Calculated properties

CaBi (P4/mmm, no. 123), neutral vacant Bi site, supercell size: 32 atoms by HSE06 → electronic DOS in a window of about ±0.4 eV centered on the Fermi energy 0.283 states/eV per atom